Simulation summary

We ran DFT (PBE) on Co3 Fe1 Mn1 Ni3 [R-3m] and found that its mean density of states in a window of roughly ±0.2 eV centred on E<sub>F</sub> is 1.171 states/eV per atom, its degree of spin polarisation around E<sub>F</sub> is -10.65 % and its largest local magnetic moment (spin contribution) is 2.731 Bohr magnetons.
When B2 RuAl is calculated with PW91, the mean density of states in a window of roughly ±0.2 eV centred on E<sub>F</sub> is 0.815 states/eV per atom and the mean Fermi speed is 5.437 10⁵ m/s.
When A15 Ta<sub>3</sub>Ge is calculated with DFT (r2SCAN), the mean density of states in a window of roughly ±0.2 eV centred on E<sub>F</sub> is 1.047 states/eV per atom.
When tetragonal perovskite CsAgF<sub>3</sub> ((001) plane strained biaxially by +4.5%, remaining dimensions unchanged) is calculated with DFT (PBE), the mean density of states in a window of roughly ±0.2 eV centred on E<sub>F</sub> is 0.207 states/eV per atom and the ⟨σ<sub>∥</sub>⟩ (tension positive) is 1.412 GPa.
We ran DFT (PBEsol) on Co1 Mo1 Ru1 W1 [Pmmm] and found that its mean density of states in a window of roughly ±0.2 eV centred on E<sub>F</sub> is 0.830 states/eV per atom and its mean Fermi speed is 5.163 10⁵ m/s.
We ran DFT (PBE) on Cd2 Se1 Sn2 Te3 [P4/mmm] and found that its mean density of states in a window of roughly ±0.2 eV centred on E<sub>F</sub> is 0.212 states/eV per atom.
When nickeline (NiAs) [P6<sub>3</sub>/mmc] is calculated with DFT (PBEsol), the mean density of states in a window of roughly ±0.2 eV centred on E<sub>F</sub> is 0.563 states/eV per atom and the mean Fermi speed is 5.435 10⁵ m/s.
When C2 Ta1 Ti1 [R-3m] (constrained to the HfTaC<sub>2</sub> lattice) is calculated with RPBE, the mean density of states in a window of roughly ±0.2 eV centred on E<sub>F</sub> is 0.331 states/eV per atom and the mean Fermi speed is 6.296 10⁵ m/s.
When Fe1 Ni1 Pt2 [Pmmm] is calculated with DFT (PBEsol), the mean density of states in a window of roughly ±0.2 eV centred on E<sub>F</sub> is 1.074 states/eV per atom, the mean Fermi speed is 3.153 10⁵ m/s, the degree of spin polarisation around E<sub>F</sub> is -30.94 % and the largest local magnetic moment (spin contribution) is 2.941 Bohr magnetons.
When N2 Nb1 V1 [P6<sub>3</sub>/mmc] (constrained to the VMoN<sub>2</sub> lattice) is calculated with AM05, the mean density of states in a window of roughly ±0.2 eV centred on E<sub>F</sub> is 0.284 states/eV per atom.
When B2 Co1 Fe1 [Pmc2<sub>1</sub>] is calculated with WC, the mean density of states in a window of roughly ±0.2 eV centred on E<sub>F</sub> is 0.580 states/eV per atom, the degree of spin polarisation around E<sub>F</sub> is -61.62 % and the largest local magnetic moment (spin contribution) is 0.980 Bohr magnetons.
We ran DFT (PBE) on BaSc2ZrS4 [C2/m] (+1.5% biaxial strain in the (001) plane, other dimensions held) and found that its mean density of states in a window of roughly ±0.2 eV centred on E<sub>F</sub> is 0.430 states/eV per atom, its strain-induced change in total energy is 5.513 meV atom⁻¹ and its ⟨σ<sub>∥</sub>⟩ (tension positive) is 2.604 GPa.
When rock-salt TiN [Fm-3m] is calculated with PW91, the mean density of states in a window of roughly ±0.2 eV centred on E<sub>F</sub> is 0.424 states/eV per atom and the mean Fermi speed is 7.031 10⁵ m/s.
When C1 Hf5 N4 [R-3m] (-1.6% equibiaxial strain in (0001)) is calculated with DFT (PBE), the mean density of states in a window of roughly ±0.2 eV centred on E<sub>F</sub> is 0.273 states/eV per atom, the strain-induced change in total energy is 9.607 meV atom⁻¹ and the ⟨σ<sub>∥</sub>⟩ (tension positive) is -8.077 GPa.
We ran LAK on Br3 K1 Na1 [R-3c] and found that its mean density of states in a window of roughly ±0.2 eV centred on E<sub>F</sub> is 1.234 states/eV per atom.
We ran DFT (PBEsol) on N3 Ta2 V1 [P-6] (remark: doubtful) and found that its mean density of states in a window of roughly ±0.2 eV centred on E<sub>F</sub> is 0.190 states/eV per atom.
We ran DFT (PBEsol) on CoNiGeSi [Pm] (+6.75% shear strain between [001] and [010]) and found that its mean density of states in a window of roughly ±0.2 eV centred on E<sub>F</sub> is 0.383 states/eV per atom, its strain-induced change in total energy is 18.17 meV atom⁻¹ and its shear stress is 6.974 GPa.
We ran DFT (r2SCAN) on Pt1 Te4 V1 [P2/m] and found that its mean density of states in a window of roughly ±0.2 eV centred on E<sub>F</sub> is 0.447 states/eV per atom, its degree of spin polarisation around E<sub>F</sub> is 22.89 % and its largest local magnetic moment (spin contribution) is 1.887 Bohr magnetons.
When Cr2 Mo1 N4 V1 [Pmm2] is calculated with DFT (PBEsol), the mean density of states in a window of roughly ±0.2 eV centred on E<sub>F</sub> is 0.522 states/eV per atom.
We ran DFT (PBE) on As2 Ca1 Mn2 [P-3m1] (+1% equibiaxial strain in (0001)) (remark: doubtful) and found that its mean density of states in a window of roughly ±0.2 eV centred on E<sub>F</sub> is 0.217 states/eV per atom.
We ran DFT (PBEsol) on ordered Sn<sub>0.3</sub>Ge<sub>0.7</sub> [R3m] (+0.75% equibiaxial strain in (0001)) and found that its mean density of states in a window of roughly ±0.2 eV centred on E<sub>F</sub> is 0.105 states/eV per atom, its strain-induced change in total energy is 1.249 meV atom⁻¹ and its ⟨σ<sub>∥</sub>⟩ (tension positive) is 0.835 GPa.
When Ga1 Ge2 Sb1 Te5 [P3m1] is calculated with DFT (LDA), the mean density of states in a window of roughly ±0.2 eV centred on E<sub>F</sub> is 0.297 states/eV per atom.
When Co1 Ni1 Pt1 Ru1 [Pmmm] (constrained to the FeCoPtNi lattice) is calculated with WC, the mean density of states in a window of roughly ±0.2 eV centred on E<sub>F</sub> is 1.551 states/eV per atom, the degree of spin polarisation around E<sub>F</sub> is -12.45 % and the largest local magnetic moment (spin contribution) is 1.143 Bohr magnetons.
When Co1 Cu1 Ge2 [Pmn2<sub>1</sub>] ((100) plane strained biaxially by +1%, remaining dimensions unchanged) is calculated with DFT (PBE), the mean density of states in a window of roughly ±0.2 eV centred on E<sub>F</sub> is 0.411 states/eV per atom.
When Hf2 Y1 Zr1 [P-6m2] (at 1 gigapascals) is calculated with DFT (PBEsol), the mean density of states in a window of roughly ±0.2 eV centred on E<sub>F</sub> is 0.907 states/eV per atom and the mean Fermi speed is 2.687 10⁵ m/s.
When Hf2 N5 Ta1 Ti2 [R3m] is calculated with DFT (LDA), the mean density of states in a window of roughly ±0.2 eV centred on E<sub>F</sub> is 0.361 states/eV per atom.
We ran rev-vdW-DF2 on C1 Si1 Sn2 [R3m] (at 6 gigapascals) and found that its mean density of states in a window of roughly ±0.2 eV centred on E<sub>F</sub> is 0.356 states/eV per atom and its mean Fermi speed is 7.884 10⁵ m/s.
When CuSe [P4/nmm] is calculated with DFT (LDA), the mean density of states in a window of roughly ±0.2 eV centred on E<sub>F</sub> is 0.615 states/eV per atom and the mean Fermi speed is 4.965 10⁵ m/s.
We ran PBE+D3(BJ) on Nb1 S4 W1 [Cm] ((100) plane strained biaxially by +2.4%, remaining dimensions unchanged) and found that its mean density of states in a window of roughly ±0.2 eV centred on E<sub>F</sub> is 0.431 states/eV per atom, its strain-induced change in total energy is 15.79 meV atom⁻¹ and its ⟨σ<sub>∥</sub>⟩ (tension positive) is 5.943 GPa.
When ordered Sn<sub>0.25</sub>Si<sub>0.75</sub> [Pmma] (+1.5% uniaxial deformation along [010]) is calculated with WC (remark: doubtful: the k-mesh, or the interpolation on it, may be too coarse), the mean density of states in a window of roughly ±0.2 eV centred on E<sub>F</sub> is 0.169 states/eV per atom.
When N5 Ta1 V4 [R-3m] (at 8 gigapascals) is calculated with rSCAN, the mean density of states in a window of roughly ±0.2 eV centred on E<sub>F</sub> is 0.725 states/eV per atom.
We ran DFT (PBEsol) on Zr2HgN2 [P4mm] and found that its mean density of states in a window of roughly ±0.2 eV centred on E<sub>F</sub> is 0.343 states/eV per atom.